ordered Mg0.2Cd0.8O (I4/m); DFT-PBEsol; formation energy -1.39 eV/atom
Al8Ir2V (Immm); r2SCAN+SOC; formation energy -0.63 eV/atom
VSeSH (Pm); MACE-MPA-0+D3(BJ) (machine-learned potential); formation energy -0.64 eV/atom
AlGaBAs2P (C2); PET-OMAD-S (machine-learned potential); formation energy -0.15 eV/atom
rutile vanadium dioxide; DFT-PBEsol; formation energy -2.44 eV/atom [lab value: formation enthalpy = -713 kJ/mol (tetragonal)]
In2AlCu3Ag6 (C2/m); DFT-PBEsol; formation energy -0.01 eV/atom
BiMg2Sr4P3 (Cm); PET-OMat-S (machine-learned potential); formation energy -0.95 eV/atom
ordered V2In0.5Al0.5C (P-6m2); PET-OMAD-S (machine-learned potential); formation energy -0.50 eV/atom
TaSeTe (P3m1), sheet, 1 layer; r2SCAN+SOC (remark: doubtful: it includes the strain energy of another functional's geometry); formation energy -0.60 eV/atom
Cu2Ba2SO3 (Fmmm); DFT-r2SCAN; formation energy -1.51 eV/atom
CsKMgPb (P21/m); LAK (remark: doubtful: it includes the strain energy of another functional's geometry); formation energy -0.21 eV/atom
Pt4Co5 (I4/mmm); DFT-HSE06 (remark: doubtful: it includes the strain energy of another functional's geometry); formation energy -0.31 eV/atom
Zn4IrY5 (P4/mmm); DFT-PBEsol; formation energy -0.45 eV/atom
Ga3Co2V (P4/mmm); DFT-HSE06 (remark: doubtful: it includes the strain energy of another functional's geometry); formation energy -0.12 eV/atom
Ta2Zr4C5 (C2/m); DFT-HSE06; formation energy -0.97 eV/atom
ordered SrTe0.25S0.75 (Pm-3m); PBEsol+D3(BJ); formation energy -2.13 eV/atom